First-principles data

crystal  symmetry  case  theory  remark  result
TaC  Fm-3m, No. 225  shear plane (110), shear direction [1-10], remaining stresses zero  r2SCAN  -  shear-induced dilatation at 1.4% shear strain 0.0 %; shear-induced dilatation at 3.5% shear strain 0.2 %; shear-induced dilatation at 7% shear strain 0.8 %
CoAl  Pm-3m, No. 221  (110) biaxial tension, equal in-plane strains, zero out-of-plane normal stress  r2SCAN  run without spin, though a magnetic state lies lower at the highest stress  ΔV/V0 at 12% biaxial strain 16.4 %; ΔV/V0 at 13.1% biaxial strain 17.5 %; ΔV/V0 at 14% biaxial strain 18.1 %; ΔV/V0 at 15% biaxial strain 18.7 %; ΔV/V0 at 16% biaxial strain 19.2 %
InAs  F-43m, No. 216  shear plane (001), shear direction [110], remaining stresses zero  r2SCAN  -  shear-induced dilatation at 21% shear strain -0.4 %; shear-induced dilatation at 24.5% shear strain -0.7 %; shear-induced dilatation at 28% shear strain -1.0 %; shear-induced dilatation at 31.5% shear strain -1.3 %; shear-induced dilatation at 35% shear strain -1.7 %; shear-induced dilatation at 38.5% shear strain -7.7 %
WS2  P6_3/mmc, No. 194  2H phase, sheared along [-12-10] on (10-10), remaining stresses zero  r²SCAN+rVV10  past the first instability in r2SCAN+rVV10  shear-induced dilatation at 14% shear strain 0.8 %; shear-induced dilatation at 17.5% shear strain 1.1 %; shear-induced dilatation at 21% shear strain 1.3 %; shear-induced dilatation at 24.5% shear strain 1.2 %; shear-induced dilatation at 28% shear strain 0.6 %
InP  F-43m, No. 216  ordered alloy with S substituting for 1 of 8 P atoms, F-43m In8P7S cell, zero net charge, [111] tensile loading, transverse and shear stresses relaxed  r2SCAN  -  volume change at 13.8% tensile strain 7.7 %; volume change at 14.4% tensile strain 8.2 %; volume change at 14.7% tensile strain 8.5 %; volume change at 15% tensile strain 8.9 %
TiAl  P4/mmm, No. 123  L1₀, compressive loading along [110], remaining stress components relaxed to zero  r2SCAN  past the first instability in r2SCAN  relative volume change at 26% compressive strain -15.2 %; relative volume change at 28% compressive strain -16.3 %; relative volume change at 30% compressive strain -18.2 %
Co  P63/mmc  under a constant hydrostatic tension of 2 GPa, in tension along [0001], other stresses relaxed, stress and strain counted from the hydrostatic state  PBEsol  past the first instability in PBEsol  volume change at 12.5% tensile strain 8.3 %; volume change at 15% tensile strain 10.1 %; volume change at 17.5% tensile strain 12.0 %; volume change at 20% tensile strain 13.8 %; volume change at 22.5% tensile strain 15.6 %; volume change at 25% tensile strain 17.5 %
ZnTe  F-43m, No. 216  shear plane (111), shear direction [11-2], remaining stresses zero  r2SCAN  -  shear-induced dilatation at 1.4% shear strain 0.0 %; shear-induced dilatation at 3.5% shear strain -0.1 %; shear-induced dilatation at 7% shear strain -0.1 %; shear-induced dilatation at 10.5% shear strain -0.2 %; shear-induced dilatation at 14% shear strain -0.5 %; shear-induced dilatation at 17.5% shear strain -0.8 %